DFT results

Within hybrid DFT (HSE06), SrAgLaIn (P4mm) (remark: without LO-TO splitting) is found to have a maximum zone-center phonon frequency (no LO-TO splitting) of 113 cm⁻¹.

Within DFT (r2SCAN), Ga₂AlAs₃ (P3m1) (remark: without LO-TO splitting) is found to have a maximum zone-center phonon frequency (no LO-TO splitting) of 383 cm⁻¹.

Within DFT (r2SCAN), NbMoPd (P4/nmm) (+1% (001) biaxial strain) (remark: without LO-TO splitting) is found to have a maximum zone-center phonon frequency (no LO-TO splitting) of 261 cm⁻¹.

TiNi₅ (Cmmm) (-2% uniaxial strain parallel to [001]) was studied in MEAM (force field) (remark: without LO-TO splitting), where its maximum zone-center phonon frequency (no LO-TO splitting) equals 351 cm⁻¹.

HfZrSn₂S₈ (C2/m) was studied in MACE-MPA-0 (machine-learned potential) (remark: without LO-TO splitting), where its maximum zone-center phonon frequency (no LO-TO splitting) equals 319 cm⁻¹.

Within hybrid DFT (HSE06), Rb2PbI4 (C2/m) (remark: without LO-TO splitting) is found to have a maximum zone-center phonon frequency (no LO-TO splitting) of 95 cm⁻¹.

Within DFT (LDA), VRuCu2 (P4/mmm) (remark: without LO-TO splitting) is found to have a maximum zone-center phonon frequency (no LO-TO splitting) of 274 cm⁻¹.

Within DFT-PBEsol, Pb₃Ge₂Se₂Te₃ (Imm2) (lattice fixed to that of Pb₃Sn₂Se₂Te₃) (remark: without LO-TO splitting) is found to have a maximum zone-center phonon frequency (no LO-TO splitting) of 152 cm⁻¹.